First-principles data

| Formula | Case | Theory | Rh-C distance (bond that the reaction breaks) [Å] | Rh-C Mayer bond order (bond that the reaction breaks) | Al-C distance (bond that the reaction breaks) [Å] | Al-C Mayer bond order (bond that the reaction breaks) | Rh-C distance (bond that the reaction forms) [Å] | Rh-C Mayer bond order (bond that the reaction forms) |
|---|---|---|---|---|---|---|---|---|
| reactant complex of the gas-phase ligand exchange Rh(EtCp)(chd) + Al(CH3)3 → Rh(CH3)(chd) + Al(EtCp)(CH3)2 | singlet; chd: 1,3-cyclohexadiene | ωB97X-D3(BJ) | 2.21 | 1.89 | 1.97 | 1.07 | 3.84 | 0.00 |